Formula & Method & Result \\
\hline
rhombohedral InSe(0001)/cubic GeTe(100) interface, fit 2 & r2SCAN+rVV10 with HSE06 band edges & E$_{v}$(InSe) - E$_{v}$(GeTe) -1.33 eV; E$_{c}$(InSe) - E$_{c}$(GeTe) -0.484 eV \\
tetragonal BaTiO$_{3}$(110)/rhombohedral BiFeO$_{3}$(11$\bar{2}$0) interface & r2SCAN+rVV10 with HSE06 band edges & E$_{v}$(BaTiO$_{3}$) - E$_{v}$(BiFeO$_{3}$) -0.515 eV; E$_{c}$(BaTiO$_{3}$) - E$_{c}$(BiFeO$_{3}$) -0.611 eV \\
P63mc AlN(10-10) on P-3m1 La2O3(0001), fit 2 & r2SCAN+rVV10 with HSE06 band edges & E$_{v}$(AlN) - E$_{v}$(La$_{2}$O$_{3}$) 0.596 eV; E$_{c}$(AlN) - E$_{c}$(La$_{2}$O$_{3}$) 0.966 eV \\
P-43m Cu3NbS4(110) on R-3c Cr2O3(01-12) & r2SCAN+rVV10 with HSE06 band edges & E$_{v}$(Cu$_{3}$NbS$_{4}$) - E$_{v}$(Cr$_{2}$O$_{3}$) 1.30 eV; E$_{c}$(Cu$_{3}$NbS$_{4}$) - E$_{c}$(Cr$_{2}$O$_{3}$) -0.667 eV \\